Q: What does HSE06+SOC give for the In$_{0.3125}$Ga$_{0.6875}$As$_{0.125}$Sb$_{0.875}$–In$_{0.25}$Al$_{0.75}$As$_{0.6875}$Sb$_{0.3125}$ heterointerface, pseudomorphic on GaSb(001)?
A: The conduction band lineup (second layer measured from the first layer) is 0.326 eV, the valence band lineup (first layer measured from the second layer) is 0.569 eV, the calculated bandgap of the first layer is 0.333 eV and the calculated bandgap of the second layer is 1.23 eV.

Task: estimate the HSE06+SOC result for the Ga$_{0.5}$In$_{0.5}$As–In$_{0.5}$Al$_{0.5}$As$_{0.75}$P$_{0.25}$ heterointerface, pseudomorphic on InP(001).
Answer: conduction band lineup (second layer measured from the first layer) 0.599 eV, valence band lineup (first layer measured from the second layer) 0.338 eV, calculated bandgap of the first layer 0.652 eV and calculated bandgap of the second layer 1.59 eV

Task: estimate the HSE06+SOC result for the Zn$_{0.9375}$Cd$_{0.0625}$S$_{0.25}$Se$_{0.75}$–Al$_{0.75}$In$_{0.25}$P heterointerface, pseudomorphic on Ge(110) (remark: this method failed a lab check: barrier for electrons).
Answer: conduction band lineup (second layer measured from the first layer) 0.128 eV

Task: estimate the HSE06+SOC result for the In$_{0.375}$Al$_{0.375}$Ga$_{0.25}$As–Al$_{0.125}$Ga$_{0.875}$As$_{0.1875}$Sb$_{0.8125}$ heterointerface, pseudomorphic on In$_{0.375}$Al$_{0.625}$As(001).
Answer: conduction band lineup (second layer measured from the first layer) 0.422 eV, valence band lineup (first layer measured from the second layer) -0.894 eV, calculated bandgap of the first layer 1.29 eV and calculated bandgap of the second layer 0.821 eV

Task: estimate the HSE06+SOC result for the Ga$_{0.5625}$In$_{0.4375}$As–Al$_{0.375}$Ga$_{0.625}$As$_{0.8125}$P$_{0.125}$Sb$_{0.0625}$ heterointerface, pseudomorphic on GaAs(001).
Answer: conduction band lineup (second layer measured from the first layer) 0.683 eV, valence band lineup (first layer measured from the second layer) 0.287 eV, calculated bandgap of the first layer 0.784 eV and calculated bandgap of the second layer 1.75 eV

Task: estimate the a dielectric-dependent hybrid+SOC result for La0.5Y0.5LuO3/SrSnO3 on La0.5Bi0.5In0.5Lu0.5O3(001) (remark: this method failed a lab check: barrier for electrons).
Answer: conduction band lineup (second layer measured from the first layer) -3.50 eV

Q: What does HSE06+SOC give for In0.8125Ga0.1875As/Al0.5625Ga0.4375As0.375Sb0.625 on InP(001)?
A: The conduction band lineup (second layer measured from the first layer) is 1.16 eV, the valence band lineup (first layer measured from the second layer) is -0.213 eV, the calculated bandgap of the first layer is 0.421 eV and the calculated bandgap of the second layer is 1.37 eV.

Q: What does HSE06+SOC give for In0.8125Al0.125Ga0.0625As/In0.125Al0.875As0.25Sb0.75 on In0.875Al0.125As(001)?
A: The conduction band lineup (second layer measured from the first layer) is 1.13 eV, the valence band lineup (first layer measured from the second layer) is -0.265 eV, the calculated bandgap of the first layer is 0.559 eV and the calculated bandgap of the second layer is 1.43 eV.

Task: estimate the HSE06+SOC result for the Ga$_{0.4375}$In$_{0.5625}$As–Al$_{0.3125}$Ga$_{0.6875}$As$_{0.625}$Sb$_{0.375}$ heterointerface, pseudomorphic on InP(001).
Answer: conduction band lineup (second layer measured from the first layer) 0.692 eV, valence band lineup (first layer measured from the second layer) -0.211 eV, calculated bandgap of the first layer 0.601 eV and calculated bandgap of the second layer 1.08 eV

Task: estimate the HSE06+SOC result for the In$_{0.125}$Ga$_{0.875}$As$_{0.6875}$P$_{0.3125}$–Ga$_{0.75}$Al$_{0.25}$As heterointerface, pseudomorphic on GaAs(001).
Answer: conduction band lineup (second layer measured from the first layer) 0.149 eV, valence band lineup (first layer measured from the second layer) 0.0349 eV, calculated bandgap of the first layer 1.44 eV and calculated bandgap of the second layer 1.62 eV

Q: What does HSE06+SOC give for the GaSb–Al0.4375In0.5625As heterointerface, pseudomorphic on Al0.4375In0.5625As(001)?
A: The conduction band lineup (second layer measured from the first layer) is -0.462 eV, the valence band lineup (first layer measured from the second layer) is 1.09 eV, the calculated bandgap of the first layer is 0.661 eV and the calculated bandgap of the second layer is 1.29 eV.

Task: estimate the a dielectric-dependent hybrid+SOC result for the β-In$_{0.5}$Al$_{1.5}$O$_3$–β-Ga$_{0.5}$Al$_{1.5}$O$_3$ heterointerface, pseudomorphic on β-Al$_{0.5}$Ga$_{1.5}$O$_3$($\bar{2}$01).
Answer: conduction band lineup (second layer measured from the first layer) 0.281 eV, calculated bandgap of the first layer 6.10 eV and calculated bandgap of the second layer 6.79 eV

Task: estimate the HSE06+SOC result for the In$_{0.625}$Al$_{0.1875}$Ga$_{0.1875}$As–AlSb$_{0.375}$As$_{0.625}$ heterointerface, pseudomorphic on InP(001).
Answer: conduction band lineup (second layer measured from the first layer) 0.679 eV, valence band lineup (first layer measured from the second layer) -0.0131 eV, calculated bandgap of the first layer 0.856 eV and calculated bandgap of the second layer 1.52 eV

Q: What does HSE06+SOC give for GaAs0.125Sb0.875/AlAs on AlAs0.66Sb0.34(110)?
A: The conduction band lineup (second layer measured from the first layer) is 0.0859 eV, the valence band lineup (first layer measured from the second layer) is 1.39 eV, the calculated bandgap of the first layer is 0.376 eV and the calculated bandgap of the second layer is 1.85 eV.

Task: estimate the HSE06+SOC result for In0.4375Ga0.5625As/GaAs0.9375Sb0.0625 on GaAs(001).
Answer: conduction band lineup (second layer measured from the first layer) 0.298 eV, valence band lineup (first layer measured from the second layer) 0.0508 eV, calculated bandgap of the first layer 0.784 eV and calculated bandgap of the second layer 1.13 eV

In experiments on the interface of GaSb with InAs, the valence band offset is 0.51 eV (GaSb's edge is the higher, (100) face, derived from measured 0.150 eV band overlap, superlattice optical absorption). In experiments on the interface of InAs with GaSb, the conduction band offset is 0.88 eV (GaSb's edge is the higher, 300 K).
Q: What does HSE06+SOC give for GaSb/InAs on GaSb(001)?
A: The conduction band lineup (second layer measured from the first layer) is -0.881 eV, the valence band lineup (first layer measured from the second layer) is 0.555 eV, the calculated bandgap of the first layer is 0.589 eV and the calculated bandgap of the second layer is 0.263 eV.

Task: estimate the HSE06+SOC result for GaAs0.5625Sb0.4375/AlAs on GaAs0.5625Sb0.4375(001).
Answer: conduction band lineup (second layer measured from the first layer) 0.121 eV, valence band lineup (first layer measured from the second layer) 0.865 eV, calculated bandgap of the first layer 0.706 eV and calculated bandgap of the second layer 1.69 eV

Q: What does HSE06+SOC give for the AlAs–AlP heterointerface, pseudomorphic on AlP(001)?
A: The conduction band lineup (second layer measured from the first layer) is -0.125 eV, the valence band lineup (first layer measured from the second layer) is 0.709 eV, the calculated bandgap of the first layer is 1.67 eV and the calculated bandgap of the second layer is 2.25 eV.

Q: What does HSE06+SOC give for the Al$_{0.4375}$In$_{0.5625}$As–Ga$_{0.6875}$In$_{0.3125}$Sb heterointerface, pseudomorphic on AlAs$_{0.25}$Sb$_{0.75}$(110)?
A: The conduction band lineup (second layer measured from the first layer) is 0.459 eV and the calculated bandgap of the first layer is 0.908 eV.

Task: estimate the HSE06+SOC result for the In$_{0.3125}$Ga$_{0.6875}$As$_{0.75}$Sb$_{0.25}$–In$_{0.3125}$Al$_{0.6875}$As$_{0.375}$Sb$_{0.625}$ heterointerface, pseudomorphic on InP(001).
Answer: conduction band lineup (second layer measured from the first layer) 0.840 eV, valence band lineup (first layer measured from the second layer) -0.160 eV, calculated bandgap of the first layer 0.495 eV and calculated bandgap of the second layer 1.17 eV

Task: estimate the HSE06+SOC result for the In$_{0.625}$Al$_{0.25}$Ga$_{0.125}$As–GaSb$_{0.5}$As$_{0.5}$ heterointerface, pseudomorphic on InP(001).
Answer: conduction band lineup (second layer measured from the first layer) 0.304 eV, valence band lineup (first layer measured from the second layer) -0.487 eV, calculated bandgap of the first layer 0.924 eV and calculated bandgap of the second layer 0.741 eV

Q: What does HSE06+SOC give for the In$_{0.5}$Al$_{0.0625}$Ga$_{0.4375}$As–Al$_{0.625}$Ga$_{0.375}$As$_{0.375}$Sb$_{0.625}$ heterointerface, pseudomorphic on InP(001)?
A: The conduction band lineup (second layer measured from the first layer) is 0.935 eV, the valence band lineup (first layer measured from the second layer) is -0.292 eV, the calculated bandgap of the first layer is 0.742 eV and the calculated bandgap of the second layer is 1.38 eV.

Task: estimate the HSE06+SOC result for In0.5625Al0.4375As/GaAs0.5Sb0.5 on InP(001).
Answer: conduction band lineup (second layer measured from the first layer) 0.0621 eV, valence band lineup (first layer measured from the second layer) -0.614 eV, calculated bandgap of the first layer 1.29 eV and calculated bandgap of the second layer 0.741 eV

Q: What does HSE06+SOC give for In0.125Al0.3125Ga0.5625N/AlN on GaN(0001)?
A: The conduction band lineup (second layer measured from the first layer) is 1.37 eV, the calculated bandgap of the first layer is 3.24 eV and the calculated bandgap of the second layer is 5.08 eV.

Task: estimate the HSE06+SOC result for GaAs0.0625Sb0.9375/In0.5Ga0.5As on InP(001).
Answer: conduction band lineup (second layer measured from the first layer) -0.807 eV, valence band lineup (first layer measured from the second layer) 0.771 eV, calculated bandgap of the first layer 0.688 eV and calculated bandgap of the second layer 0.652 eV

Q: What does HSE06+SOC give for the Ga$_{0.875}$Al$_{0.125}$N–GaN heterointerface, pseudomorphic on AlN(0001)?
A: The conduction band lineup (second layer measured from the first layer) is -0.143 eV, the calculated bandgap of the first layer is 3.58 eV and the calculated bandgap of the second layer is 3.32 eV.

Q: What does HSE06+SOC give for the GaSb$_{0.3125}$As$_{0.6875}$–AlAs heterointerface, pseudomorphic on AlAs$_{0.75}$Sb$_{0.25}$(001)?
A: The conduction band lineup (second layer measured from the first layer) is 0.150 eV, the valence band lineup (first layer measured from the second layer) is 0.821 eV, the calculated bandgap of the first layer is 0.821 eV and the calculated bandgap of the second layer is 1.79 eV.

Task: estimate the a dielectric-dependent hybrid+SOC result for the β-Ga$_{1.75}$Al$_{0.25}$O$_3$–β-Al$_{1.25}$In$_{0.25}$Ga$_{0.5}$O$_3$ heterointerface, pseudomorphic on β-Ga$_2$O$_3$(010).
Answer: conduction band lineup (second layer measured from the first layer) 0.502 eV, calculated bandgap of the first layer 5.24 eV and calculated bandgap of the second layer 5.92 eV

Q: What does HSE06+SOC give for the In$_{0.125}$Ga$_{0.875}$As$_{0.8125}$P$_{0.1875}$–GaAs heterointerface, pseudomorphic on GaAs(001)?
A: The conduction band lineup (second layer measured from the first layer) is 0.0415 eV, the valence band lineup (first layer measured from the second layer) is -0.0392 eV, the calculated bandgap of the first layer is 1.30 eV and the calculated bandgap of the second layer is 1.30 eV.

Task: estimate the HSE06+SOC result for the CdSe–CdS heterointerface, pseudomorphic on ZnTe(001).
Answer: conduction band lineup (second layer measured from the first layer) 0.146 eV, valence band lineup (first layer measured from the second layer) 0.386 eV, calculated bandgap of the first layer 1.38 eV and calculated bandgap of the second layer 1.91 eV

Task: estimate the HSE06+SOC result for the In$_{0.6875}$Ga$_{0.3125}$As$_{0.8125}$P$_{0.1875}$–In$_{0.3125}$Al$_{0.6875}$As$_{0.9375}$P$_{0.0625}$ heterointerface, pseudomorphic on InP(001).
Answer: conduction band lineup (second layer measured from the first layer) 0.826 eV, valence band lineup (first layer measured from the second layer) 0.245 eV, calculated bandgap of the first layer 0.660 eV and calculated bandgap of the second layer 1.73 eV

Task: estimate the HSE06+SOC result for the Ga$_{0.1875}$In$_{0.8125}$As–Al$_{0.75}$Ga$_{0.25}$As$_{0.5625}$Sb$_{0.4375}$ heterointerface, pseudomorphic on InP(001).
Answer: conduction band lineup (second layer measured from the first layer) 1.05 eV, valence band lineup (first layer measured from the second layer) 0.0684 eV, calculated bandgap of the first layer 0.421 eV and calculated bandgap of the second layer 1.54 eV